Relaxed structures from a DFT study of interstitial C in C (Fd-3m)

They can include metastable forms and reference structures, such as a clean host or a free molecule. Learned potentials proposed many of the starting structures, and made any amorphous part.

A periodic cell (C217, charge -2), relaxed in HSE06:
217
Lattice="0 0 10.6793 0 -10.6793 0 10.6793 0 0" pbc="T T T"
C 0.447 -10.234 0.442
C 4.006 -10.236 0.44
C 7.559 -10.232 0.437
C 2.231 -8.458 0.437
C 5.784 -8.454 0.44
C 9.343 -8.456 0.442
C 0.446 -6.678 0.443
C 4.007 -6.674 0.443
C 7.566 -6.675 0.448
C 2.223 -4.898 0.445
C 9.346 -4.896 0.445
C 0.444 -3.115 0.445
C 7.567 -3.112 0.445
C 2.224 -1.335 0.448
C 5.783 -1.336 0.443
C 9.344 -1.332 0.443
C 5.785 -4.886 0.458
C 4.005 -3.124 0.458
C 3.118 -9.345 1.334
C 6.672 -9.345 1.334
C 10.235 -9.345 1.334
C 1.337 -7.567 1.33
C 4.895 -7.566 1.334
C 8.453 -7.567 1.337
C 3.113 -5.787 1.33
C 6.677 -5.787 1.338
C 10.235 -5.787 1.334
C 1.334 -4.005 1.334
C 4.895 -4.005 1.334
C 8.456 -4.005 1.334
C 3.113 -2.224 1.338
C 6.677 -2.224 1.33
C 10.235 -2.223 1.334
C 1.337 -0.443 1.337
C 4.895 -0.444 1.334
C 8.453 -0.443 1.33
C 2.231 -10.232 2.23
C 5.784 -10.236 2.228
C 9.343 -10.234 2.226
C 0.447 -8.456 2.226
C 4.006 -8.454 2.228
C 7.559 -8.458 2.23
C 2.224 -6.675 2.22
C 5.783 -6.674 2.224
C 9.344 -6.678 2.224
C 0.444 -4.896 2.222
C 4.005 -4.886 2.209
C 7.567 -4.898 2.222
C 2.223 -3.112 2.222
C 5.785 -3.124 2.209
C 9.346 -3.115 2.222
C 0.446 -1.332 2.224
C 4.007 -1.336 2.224
C 7.566 -1.335 2.22
C 8.446 -9.351 3.122
C 1.344 -9.339 3.122
C 4.895 -9.345 3.126
C 3.118 -7.552 3.11
C 6.667 -7.571 3.127
C 10.231 -7.567 3.115
C 1.332 -5.785 3.11
C 4.891 -5.758 3.088
C 8.455 -5.789 3.114
C 3.11 -4.005 3.103
C 6.679 -4.005 3.103
C 10.235 -4.005 3.112
C 4.899 -2.252 3.088
C 1.335 -2.222 3.114
C 8.458 -2.225 3.11
C 6.672 -0.458 3.11
C 3.123 -0.44 3.127
C 10.238 -0.443 3.115
C 0.452 -10.232 4.009
C 4.03 -10.237 4.03
C 7.552 -10.244 4.016
C 5.76 -8.452 4.03
C 9.338 -8.458 4.009
C 2.238 -8.446 4.016
C 0.441 -6.675 4.002
C 7.561 -6.674 4.007
C 4.004 -6.616 3.962
C 2.216 -4.885 3.995
C 5.788 -4.883 3.989
C 9.346 -4.898 4.002
C 0.444 -3.112 4.002
C 4.002 -3.127 3.989
C 7.573 -3.126 3.995
C 5.786 -1.395 3.962
C 2.229 -1.336 4.007
C 9.349 -1.335 4.002
C 4.876 -7.463 4.845
C 4.914 -0.547 4.845
C 6.627 -9.376 4.942
C 3.163 -9.314 4.942
C 10.235 -9.345 4.896
C 1.332 -7.552 4.896
C 8.441 -7.571 4.901
C 3.102 -5.756 4.881
C 6.682 -5.758 4.886
C 10.231 -5.787 4.892
C 1.324 -4.005 4.889
C 4.895 -4.005 4.883
C 8.465 -4.005 4.889
C 3.108 -2.252 4.886
C 6.688 -2.255 4.881
C 10.239 -2.224 4.892
C 8.458 -0.458 4.896
C 1.349 -0.44 4.901
C 5.823 -10.474 5.745
C 3.967 -8.216 5.745
C 2.252 -10.237 5.809
C 9.341 -10.236 5.784
C 0.449 -8.454 5.784
C 7.538 -8.452 5.809
C 9.344 -6.674 5.785
C 2.183 -6.616 5.783
C 5.797 -6.613 5.771
C 0.431 -4.886 5.784
C 3.999 -4.88 5.778
C 7.579 -4.883 5.78
C 2.211 -3.127 5.78
C 5.79 -3.131 5.778
C 9.359 -3.124 5.784
C 3.993 -1.398 5.771
C 7.607 -1.395 5.783
C 0.446 -1.336 5.785
C 4.895 -9.995 6.674
C 1.348 -9.345 6.673
C 8.442 -9.345 6.673
C 4.895 -8.695 6.673
C 10.235 -7.566 6.673
C 3.066 -7.463 6.655
C 6.723 -7.463 6.692
C 1.31 -5.758 6.669
C 8.48 -5.758 6.677
C 4.895 -5.749 6.673
C 3.105 -4.005 6.673
C 6.685 -4.005 6.673
C 10.235 -4.005 6.673
C 1.31 -2.252 6.677
C 4.895 -2.262 6.673
C 8.48 -2.252 6.669
C 3.066 -0.547 6.692
C 6.723 -0.547 6.655
C 10.235 -0.444 6.673
C 7.538 -10.237 7.538
C 2.252 -8.452 7.538
C 3.967 -10.474 7.601
C 0.449 -10.236 7.562
C 9.341 -8.454 7.562
C 5.823 -8.216 7.601
C 0.446 -6.674 7.561
C 3.993 -6.613 7.575
C 7.607 -6.616 7.564
C 2.211 -4.883 7.567
C 5.79 -4.88 7.569
C 9.359 -4.886 7.563
C 0.431 -3.124 7.563
C 3.999 -3.131 7.569
C 7.579 -3.127 7.567
C 2.183 -1.395 7.564
C 5.797 -1.398 7.575
C 9.344 -1.336 7.561
C 3.163 -9.376 8.405
C 6.627 -9.314 8.405
C 1.349 -7.571 8.445
C 8.441 -0.44 8.445
C 10.235 -9.345 8.45
C 8.458 -7.552 8.451
C 4.914 -7.463 8.502
C 3.108 -5.758 8.46
C 6.688 -5.756 8.466
C 10.239 -5.787 8.455
C 1.324 -4.005 8.458
C 4.895 -4.005 8.463
C 8.465 -4.005 8.458
C 3.102 -2.255 8.466
C 6.682 -2.252 8.46
C 10.231 -2.224 8.455
C 1.332 -0.458 8.451
C 4.876 -0.547 8.502
C 2.238 -10.244 9.33
C 5.76 -10.237 9.317
C 9.338 -10.232 9.338
C 0.452 -8.458 9.338
C 4.03 -8.452 9.317
C 7.552 -8.446 9.33
C 2.229 -6.674 9.339
C 9.349 -6.675 9.345
C 0.444 -4.898 9.345
C 9.346 -3.112 9.345
C 0.441 -1.335 9.345
C 7.561 -1.336 9.339
C 5.786 -6.616 9.385
C 4.002 -4.883 9.357
C 7.573 -4.885 9.352
C 2.216 -3.126 9.352
C 5.788 -3.127 9.357
C 4.004 -1.395 9.385
C 1.344 -9.351 10.225
C 4.895 -9.345 10.221
C 8.446 -9.339 10.225
C 3.123 -7.571 10.22
C 6.672 -7.552 10.236
C 10.238 -7.567 10.232
C 1.335 -5.789 10.233
C 8.458 -5.785 10.236
C 3.11 -4.005 10.244
C 6.679 -4.005 10.244
C 10.235 -4.005 10.235
C 1.332 -2.225 10.236
C 8.455 -2.222 10.233
C 3.118 -0.458 10.236
C 6.667 -0.44 10.22
C 10.231 -0.443 10.232
C 4.899 -5.758 10.258
C 4.891 -2.252 10.258
